Simulation summary

crystal, case, method, remark, alloy formation energy referenced to the corresponding YCBr and YCI sheets [meV per atom]
Y2C2IBr, sheet, revPBE, doubtful: it includes the strain energy of another functional's geometry, 0.013